Simulation summary

A (11-20) slab of KAlSbH [P3m1, trigonal] was studied in r2SCAN+rVV10, where its surface energy equals 0.6 J/m^2.

Within DFT (r2SCAN), the (0001) surface of TcPt3B [P-3m1] is found to have a surface energy of 1.6 J/m^2.

Within DFT (r2SCAN), a (10-1) slab of IrPS [P2₁/c, monoclinic] is found to have a surface energy of 1.5 J/m^2.

Within r2SCAN+rVV10, the (001) surface of BaRh2Sb2 [I4/mmm] (another cut) is found to have a surface energy of 0.8 J/m^2.

Within DFT (r2SCAN), a (0001) slab of CaAuSi [P-6m2, hexagonal] is found to have a surface energy of 1.0 J/m^2.

Within r2SCAN+rVV10, a (100) slab of half-Heusler LuAuSn (another cut) is found to have a surface energy of 1.7 J/m^2.

The (101) surface of Cs2YbI2Br2 [I4/mmm] was studied in r2SCAN+rVV10 (remark: perhaps lowered by a distortion), where its surface energy equals 0.2 J/m^2.

A (321) slab of cubic Hf₃N₄ was studied in DFT (r2SCAN), where its surface energy equals 2.1 J/m^2.

The (112) surface of Sr2Pd2Tl [Immm] was studied in DFT (r2SCAN), where its surface energy equals 0.7 J/m^2.

Within DFT (r2SCAN), a (11-20) slab of ZnAl₂Rh₂O₇ [R3m, rhombohedral] is found to have a surface energy of 2.0 J/m^2.

A (210) slab of ullmannite-type PdSbTe was studied in DFT (r2SCAN), where its surface energy equals 0.6 J/m^2.

Within DFT (PBE), a (100) slab of Ni₅S₈ [F-43m, cubic] (no spin) is found to have a surface energy of 0.3 J/m^2.

A (01-13) slab of PbBr₂ [P-3m1, trigonal] was studied in r2SCAN+rVV10, where its surface energy equals 0.2 J/m^2.

Within r2SCAN+rVV10, a (0001) slab of TlZrTeSe [P3m1, trigonal] is found to have a surface energy of 0.3 J/m^2.

The (100) surface of LiBaSrPt [F-43m] (another cut) was studied in DFT (r2SCAN), where its surface energy equals 0.6 J/m^2.

Within DFT (PBE), a (11-20) slab of NiAs-type NbS is found to have a surface energy of 1.0 J/m^2.

Within r2SCAN+rVV10, a (131) slab of OsGa₂ [Fddd, orthorhombic] is found to have a surface energy of 2.1 J/m^2.

A (10-11) slab of AlB2-type YB₂ was studied in DFT (PBE), where its surface energy equals 1.7 J/m^2.

A (001) slab of LaScSi [P4/nmm, tetragonal] was studied in DFT (r2SCAN), where its surface energy equals 0.7 J/m^2.

A (001) slab of YVSi [P4/nmm, tetragonal] was studied in DFT (r2SCAN), where its surface energy equals 0.8 J/m^2.

Within r2SCAN+rVV10, the (001) surface of NaTl2F4 [C2/m] is found to have a surface energy of 0.4 J/m^2.

A (100) slab of Lu₃SbSe₆ [Fdd2, orthorhombic] was studied in r2SCAN+rVV10, where its surface energy equals 0.5 J/m^2.

Within DFT (r2SCAN), a (11-20) slab of LiPt₃B [P-62m, hexagonal] is found to have a surface energy of 1.2 J/m^2.

A (100) slab of BaNiGe [Pnma, orthorhombic] (no spin) was studied in DFT (r2SCAN), where its surface energy equals 0.7 J/m^2.

The (10-14) surface of TlBiTe2 [R-3m] was studied in DFT (r2SCAN), where its surface energy equals 0.2 J/m^2.

Within r2SCAN+rVV10, a (10-11) slab of LiBaAs [P-6m2, hexagonal] (remark: may be polar) is found to have a surface energy of 0.7 J/m^2.

Within r2SCAN+rVV10, a (001) slab of LiBa₂ScSi₂ [P-4m2, tetragonal] is found to have a surface energy of 0.4 J/m^2.

Within DFT (r2SCAN), a (001) slab of SrLu₁₁Ir₁₂ [P4/mmm, tetragonal] (another cut) is found to have a surface energy of 1.7 J/m^2.

A (121) slab of La₄Sn [I4/m, tetragonal] was studied in r2SCAN+rVV10, where its surface energy equals 0.9 J/m^2.

A (100) slab of PtBe₅ [F-43m, cubic] was studied in r2SCAN+rVV10, where its surface energy equals 2.7 J/m^2.

Within r2SCAN+rVV10, a (001) slab of NbOBrF₂ [P2₁, monoclinic] is found to have a surface energy of 0.1 J/m^2.

A (210) slab of BaSrAuSn [F-43m, cubic] was studied in DFT (r2SCAN), where its surface energy equals 0.5 J/m^2.